r²SCAN0 gives Cd2Re2O7 (space group Fd-3m) a calculated E_gap of 0.0 eV. In experiments on it, the band gap is 0 eV (pyrochlore, a metal, no gap).
revPBE+D3 predicts that tetragonal spinel LiZnNbO4 (remark: of the electrons alone, at long wavelengths) has a refractive index n of 2.13 and a birefringence of 0.0538.